Calculated properties

As measured, TiO2 (phase not stated) has a formation enthalpy of -944.7 kJ/mol (298 K). Calculations on cubic TiO2 (Fm-3m, No. 225) with SevenNet-0 (machine-learned potential) yield a formation energy of -2.9 eV per atom.
With DFT (PBEsol), we obtain for PtCd3Se3Te (P4/mmm, No. 123) a formation energy of -0.3 eV per atom.